orthorhombic Ti4Co3Ni (Amm2) | SevenNet-0 (machine-learned potential) (remark: doubtful: the cell and its end members may not have kept one structure) | formation energy referenced to the Cmcm phases of TiCo and TiNi 7.235 meV atom⁻¹